Simulation summary

Hg3CdZn2Te6 (010) [Cm], slab thickness = 13.4 Å; r2SCAN meta-GGA; specific surface energy: 0.17 J/m2
GaAlO3 [R-3], (11-20) surface, 7.4 Å film; PET-OMat-S+D3(BJ) (machine-learned potential); specific surface energy: 1.93 J/m2